Calculated properties

r2SCAN gives orthorhombic SrMg$_5$Sn$_2$ intermetallic [Immm] a formation enthalpy of -0.3 eV/atom.
r2SCAN+U predicts that monoclinic LaCrO4Cl [P21/c] has a rigidity modulus of 19 GPa and an elastic modulus (E) of 50 GPa.
HSE06 gives hexagonal barium beryllium oxide (BaBe$_3$O$_4$) [P-62c] a clamped-ion dielectric permittivity ε(∞) of 3.09, a lowest zone-centre optical mode frequency of 90 1/cm and a highest Γ-point phonon frequency including LO–TO splitting of 1068 1/cm.
r2SCAN gives B19 PtMo a net transport spin polarization along the majority-spin direction of 0.00 %, a lowest plasma frequency ω$_p$ along any direction of 3.56 eV, a largest plasma energy ħω_p along any direction of 6.31 eV, a ρλ of 9.9 10⁻¹⁶ Ω m², a resistivity–mean free path product along the most favorable axis of 7.4 10⁻¹⁶ Ω m² and a ρλ along the worst axis of 18.7 10⁻¹⁶ Ω m².
r2SCAN+rVV10 predicts that the triclinic CsAs$_2$Te$_4$(101) surface [P1] has a surface energy γ of 0.2 J/m2.
r2SCAN predicts that tetragonal DyNi4As2 [P42/mnm] (remark: 4f moments left out) has a total magnetic moment per atom of 0.0 Bohr magnetons per atom.
r2SCAN+rVV10 predicts that the tetragonal Y$_5$Sb$_4$S(310) surface [I4/m] has a surface energy γ of 0.7 J/m2.
r2SCAN, from the Fermi surface gives ZrPd7 [P4/mmm] a mean plasma energy ħω_p of 3.98 eV.
r2SCAN gives tetragonal NiLaBN [P4/nmm] a rigidity modulus of 61 GPa and an elastic modulus (E) of 163 GPa.
HSE06 gives SnAsN3 [P21] a κ$_L$ along the highest-κ$_L$ direction (BTE, HSE06, 300 K) of 12.29 W/(m K).
r2SCAN+rVV10 predicts that the (110) surface plane of orthorhombic magnesium zinc telluride (Mg$_2$ZnTe$_3$) [Cmc2$_1$] has an ionisation energy of 6.0 eV.
r2SCAN predicts that cubic Ag$_4$SeO$_4$Te [P2$_1$3] has a bulk modulus B of 39 GPa.
Boltzmann equation in r2SCAN, with Mg's mass set to 112.4 gives tetragonal magnesium beryllium telluride (MgBeTe$_2$) [I-42d] (temperature: 300, mass of: Mg, mass: 112.4) an orientation-averaged phonon thermal conductivity at room temperature from the Boltzmann transport equation using r²SCAN and a modified mass for one element of 7.40 W/(m K), a largest eigenvalue of κ$_{lat}$ (r2SCAN, phonon BTE, T = 300 K, one element's mass altered) of 7.81 W/(m K), a lowest directional κ$_L$ at room temperature (r2SCAN, phonon BTE, mass of one element altered) of 6.57 W/(m K), a ratio of maximum to minimum directional lattice thermal conductivity at room temperature from the Boltzmann transport equation with r2SCAN and an altered atomic mass for one element of 1.19, a direction-averaged κ$_L$ at room temperature without isotope scattering (r2SCAN phonon BTE, modified atomic mass for one element) of 7.76 W/(m K) and an average frequency-normalised phonon broadening at room temperature from Boltzmann transport in r2SCAN with a modified mass for one element of 0.68 %.
r2SCAN predicts that the (20-1) surface plane of monoclinic palladium telluride (Pd$_{13}$Te$_2$) [C2/m] has a work function Φ of 4.7 eV.
HSE06 gives cadmium tin diphosphide chalcopyrite a HSE06 Fermi surface complexity factor for electrons of 0.9, a HSE06 electron effective mass along the lightest direction of 0.09 m_0, an effective mass m* of electrons along the axis of largest mass from the HSE06 hybrid functional of 0.10 m_0, a HSE06 minimum direct CB1–CB2 splitting near the CBM of 0.92 eV, an assured Fermi surface complexity factor for electrons from HSE06 of 0.9 and an assured conduction-band density of states effective mass at the HSE06 level of 0.09 m_0.
r2SCAN gives tetragonal CaAg$_2$Au$_4$ intermetallic [I4/mmm] a rigidity modulus of 25 GPa and an elastic modulus (E) of 69 GPa.